Simulation summary

Q: What does PBE give for Pd3Ni5Si8 (space group Cm)?
A: The formation energy from the elements is -0.5 eV atom⁻¹.

Task: estimate the PBEsol result for La3AlO6 (space group Cm).
Answer: formation energy from the elements -3.3 eV atom⁻¹

Q: What does SevenNet-0 (machine-learned potential) give for PbCaHf2O6 (space group Pmm2)?
A: The formation energy from the elements is -3.0 eV atom⁻¹.

Task: estimate the r2SCAN result for monoclinic Sn2Si2CGe3 (space group Pm, no. 6).
Answer: formation energy from the elements 0.2 eV atom⁻¹